Simulation summary

At the r2SCAN+rVV10 level, In2B2N3As (Pmm2, orthorhombic) shows a DOS within ~0.2 eV of EF of 0.177 states/eV per atom.
According to r2SCAN, molybdenum diarsenide (C2/m, monoclinic) has a DOS within ~0.2 eV of EF of 0.328 states/eV per atom.
According to r2SCAN, WMoN2 (P3m1, trigonal) (biaxial ε∥ = +1.5%, (10-10) plane) (remark: doubtful: the average over energy may be far from the value at the Fermi level itself, and can even change the other way) has a DOS within ~0.2 eV of EF of 0.665 states/eV per atom.
At the RPBE level, NiAg2In (P3m1, trigonal) (at 2 GPa) shows a DOS within ~0.2 eV of EF of 0.582 states/eV per atom and a Fermi-surface average of vF of 5.236 10⁵ m/s.
At the r2SCAN level, TaNb4N5 (Amm2, orthorhombic) (+1.6% biaxial strain parallel to (001), zero out-of-plane strain) shows a DOS within ~0.2 eV of EF of 0.059 states/eV per atom, an E_strained − E_unstrained of 14.02 meV atom⁻¹ and a mean in-plane normal stress in the tension-positive convention of 12.74 GPa.
According to PBEsol, Ag2Al3 (P-3m1) has a DOS within ~0.2 eV of EF of 0.326 states/eV per atom.
At the revPBE level, calcium ruthenium trioxide (I4/mcm, tetragonal) shows a DOS within ~0.2 eV of EF of 0.714 states/eV per atom, a spin polarization around the Fermi energy of -32.66 % and a maximum local spin moment of 0.287 Bohr magnetons.
At the r2SCAN+rVV10 level, ThSbTe (P4/nmm) (+1.5% biaxial strain in the (001) plane, other dimensions held) shows a DOS within ~0.2 eV of EF of 0.386 states/eV per atom.